compound & case & theory & remark & co-adsorption energy of both molecules before reaction (negative if bound) [eV] \\
\hline
amorphous SiO2 with 1.4 free OH per nm² & etch step (*O)3Si(OH) + HF(g) + HF(g) → (*O)3SiF + HF(g) + H2O(g) (HF replacing OH, with a second HF as the proton's relay), at the Si that starts bonded to O at 1.62, O at 1.64, O at 1.64 and O at 1.66 Å, whose 1.62 Å bond breaks, 1.45 nm² cell & r²SCAN+rVV10 & not checked against measurements; one patch of a glass that a learned potential made; one site of one small amorphous model; the surface is metastable, as it has a lower form & -1.04 \\